DFT results

Task: estimate the WC result for the (010) surface of InGa2As2Sb in Cm (8.4 Å film).
Answer: ionization potential (IP) 4.8 eV

Q: What does DFT-PBEsol give for Hg$_2$AgBSe$_4$ (100) in I-4, #82 (11.5 Å thick film)?
A: The surface energy per unit area is 0.4 J m-2.

Q: What does DFT-HSE06 give for Ge$_5$Si in C2, #5?
A: The theoretical widest band gap in the vicinity of the Fermi level is 1.114 eV and the theoretical occupied-unoccupied gap is 1.114 eV.

Q: What does MACE-MPA-0 (machine-learned potential) give for a neutral O interstitial in Sc2S in P4/nmm (24-atom cell, S-rich)?
A: The formation energy E$_f$ is -5.9 eV.